Simulation summary

r2SCAN+rVV10 predicts that Au(100) on a Ca$_{4}$Al$_{6}$O$_{13}$(100) substrate has a minimum interfacial distance of 2.26 Å and a potential step due to the interface dipole of 1.75 eV.
r2SCAN+rVV10 gives TaN(10$\bar{1}$0) [P$\bar{6}$m2] on a t-HfO$_{2}$(001) substrate (remark: this method failed a lab check: work of separation) an ideal work of separation of 0.831 J/m2.
r2SCAN+rVV10 with HSE06 band edges gives the LuPd(110)/Bi$_{2}$MgO$_{6}$(110) interface (remark: this method failed a lab check: a barrier's change between two metals on one substrate) an n-type barrier height of -1.02 eV and a p-type barrier height of 2.09 eV.
r2SCAN+rVV10 with HSE06 band edges predicts that P21 HfZrO4(001) [ferroelectric hafnia (100)] on I-4 ZnGa2S4(100) has a VBM of the film relative to the substrate of -1.77 eV and a CBM of the film relative to the substrate of 0.380 eV.
r2SCAN+rVV10 gives C2 Ni5Ge3(001) on F-43m AlP(110) (remark: this method failed a lab check: work of separation) an ideal work of separation of 2.05 J/m2.
r2SCAN+rVV10 predicts that TiO$_{2}$(101) [P4$_{2}$/mnm] on a Mg$_{2}$PN$_{3}$(100) substrate, coincidence cell 2 has an ideal work of separation of 2.25 J/m2, a minimum interfacial distance of 1.95 Å and a potential step due to the interface dipole of 2.24 eV.
r2SCAN+rVV10 with HSE06 band edges gives the AlB$_{2}$(10$\bar{1}$2)/ZnRh$_{2}$O$_{4}$(100) interface, coincidence cell 2 (remark: this method failed a lab check: a barrier's change between two metals on one substrate) an n-type barrier height of 1.26 eV and a p-type barrier height of 1.68 eV.
r2SCAN meta-GGA gives a film of Re$_{3}$Ti on HfO$_{2}$ (remark: a learned potential made the glass) a vacuum WF of the gate electrode with the dielectric removed of 3.75 eV and a W$_{sep}$ (unrelaxed) of 3.41 J/m2.